Calculated properties

Compound; Symmetry; Method; Magnetic moment [μB per atom]
anti-ThCr2Si2-type BiCe2O2; #139; r2SCAN; 0.34
C16H12CoN2O6; P21/c; r2SCAN+rVV10; 0.08
AmGeO; #166; r2SCAN; 0.00
ScCoZn3; P-1; r2SCAN; 0.10
Rb2NaAgF6; Fm-3m; r2SCAN; 0.00
FeKO8Se2; #12; r2SCAN+U; 0.00
K2O4PdRb2; #12; r2SCAN; 0.00
Ga2Ti3Zn2; #65; r2SCAN; 0.00
Ba2MgPuS5; Cmc21; r2SCAN+rVV10; 0.44
AlCo2YZr; #44; r2SCAN; 0.21
BaSrAg2In2; P-3m1; r2SCAN; 0.00
C20H12CuN2O4; #15; r2SCAN+rVV10; 0.03
CaF8Li2Ru; #65; r2SCAN; 0.00
MgMn3TiO8; Cm; r2SCAN+U; 0.00
CrFe3Ir12; #123; r2SCAN; 0.15
spinel CrGeLiO4; #74; r2SCAN+U; 0.00
As4Fe5Ti3; #6; r2SCAN; 0.00
SrAc3Fe4O12; Amm2; r2SCAN+U; 0.00
BaCa4Zn; #123; r2SCAN; 0.01
Al2Cl8V; #15; r2SCAN+U+rVV10; 0.00
Al3CoY8; #186; r2SCAN; 0.00
Zr4TiTe8; C2/m; r2SCAN+rVV10; 0.00
vanadium(III) sulfide; #14; r2SCAN; 0.00
Ca2MoO6Zr; #14; r2SCAN+U; 0.00
Ce(SO4)(OH); P21/c; r2SCAN+U; 0.12
ordered K1.5Na0.5US3; #12; r2SCAN+rVV10; 0.33
Hf2NbZr; #123; r2SCAN; 0.00
CuFrPuSe3; #63; r2SCAN+rVV10; 0.00
Ru2ZnZr; #123; r2SCAN; 0.14
Br6K2LiNi; #166; r2SCAN+U+rVV10; 0.01
Rh5Pt6Zn; Immm; r2SCAN; 0.28
AgGdRaTe3; #63; r2SCAN+rVV10; 0.00